DFT results

r2SCAN predicts that SnGe2SiSe8 (No. 3) has a Hill shear modulus of 12.45 GPa, an isotropic Young's modulus in the Voigt–Reuss–Hill (VRH) scheme of 30.72 GPa, a Hill-averaged Poisson ratio of 0.234, an isotropic aggregate V_P of 2.845 km/s, a transverse elastic wave velocity in the polycrystal of 1.677 km/s and a Debye temperature from elastic constants of 180.3 K.